DFT results

1. WS2, recoil event initiated on the tungsten sublattice, 2H polytype, bonded to 6 S, 150-atom cell at 0 K, at r2SCAN+rVV10's lattice, kicked about 3° off [10-10], 65° from pointing at a bonded neighbour, on a line that passes 1.4 Å from the W atom 2.8 Å ahead, one trajectory after a recoil of 35.7 eV: r2SCAN molecular dynamics kinetic energy of the struck atom (at 96.46 fs) 0.32 eV, kinetic energy of the struck atom (at 144.02 fs) 0.24 eV, kinetic energy of the struck atom (at 213.03 fs) 0.65 eV, kinetic energy of the struck atom (at 317.05 fs) 1.82 eV, kinetic energy of the struck atom (at 470.63 fs) 0.90 eV, kinetic energy of the struck atom (at 707.81 fs) 0.36 eV